DFT results

Sc₂AsPO₆ (R3m)
functional: rSCAN
enthalpy of mixing ΔH_mix from the R3m end members ScAsO₃ and ScPO₃: 4.111 meV atom⁻¹